Calculated properties

HISS run on orthorhombic Hf2ZrGa3 (Cmmm, #65), ε_biax = +1.5% in the (001) plane finished: computed E_gap = 0.0 eV
DFT (LDA) run on monoclinic Sr9PN5 (Cm, #8) finished: computed E_gap = 0.3 eV
r2SCAN0 run on monoclinic InAlSTe (Pm, #6), (001) plane strained biaxially by +1%, remaining dimensions unchanged finished: computed E_gap = 2.1 eV
DFT-PBEsol run on zinc oxide, ε_biax = -1% in the (10-10) plane finished: computed E_gap = 0.7 eV [experiment: unstrained ZnO (P63mc): band gap = 3.37 eV (300 K)]